Computed values

compound, theory, remark, "segregation energy, E_seg, with respect to the most stable bulk site in Mo (negative for attraction) [eV]"
"Cl diffusion along the symmetrical [1-10] tilt boundary (Σ = 3, (111) boundary plane) in body-centred cubic Mo", DFT (PBEsol), the same calculation in r2SCAN missed its lab check, -1.72